{"compound": "Al4SnC2Se", "space_group": "P-6m2", "system": "on the lattice of Sc4SnC2Se", "method": "HSE06 hybrid DFT", "computed energy band gap [eV]": 0.00}
{"compound": "Au2In2S3Te", "space_group": "C2", "method": "DFT (PBEsol)", "ΔE_f [eV/atom]": -0.27}
{"compound": "C18H24N2O4", "space_group": "P-1", "system": "at 1 GPa", "method": "r²SCAN0", "computed minimum vertical band gap [eV]": 2.434}
{"compound": "CsRb3P2Cl10", "space_group": "Pmm2", "method": "HSE06 hybrid DFT", "computed minimum vertical band gap [eV]": 4.122}
{"compound": "PtAgF6", "space_group": "P-31c", "method": "SevenNet-l3i5 (machine-learned potential)", "V/N [A^3/atom]": 14.9}
{"compound": "Ba2In", "space_group": "P-62m", "method": "HSE06 hybrid DFT", "lowest zone-centre optic mode frequency (negative when imaginary) [cm-1]": 32.03}
{"compound": "Sc2TiO5", "space_group": "Cmcm", "system": "+1.6% biaxial strain in the (001) plane", "method": "r2SCAN meta-GGA", "distance from Sc to its farthest first-shell neighbor [Å]": 2.236, "out-of-plane strain normal to (001) [%]": -1.012}
{"compound": "Hf3Ti2S5Se5", "space_group": "Cm", "system": "-2% biaxial strain in the (010) plane", "method": "r²SCAN+D3(BJ)", "elastic strain energy [meV per atom]": 5.460, "mean in-plane stress σ_∥ (positive = tensile) [GPa]": -2.006}